Calculated properties

compound & system & theory & remark & mean cation–anion bond length in cation layer 1 (numbered from the surface, average of the two faces) [Å] & mean cation–anion bond length in cation layer 2 (numbered from the surface, average of the two faces) [Å] & mean cation–anion bond length in cation layer 3 (numbered from the surface, average of the two faces) [Å] \\
\hline
unsupported (111) nanosheet comprising 5 cationic layers of orthorhombic Pbcn-HfO₂ & indexed on a 4.9 × 5.7 × 5.2 Å cell, bare & r²SCAN+rVV10 & not checked against measurements & 2.046 & 2.080 & 2.079 \\